Calculated properties

1. ordered CsO3I0.5Br0.5 [#8]: DFT-PBEsol transverse speed of sound in a polycrystal 1.621 km/s, elastic Debye temperature 198.6 K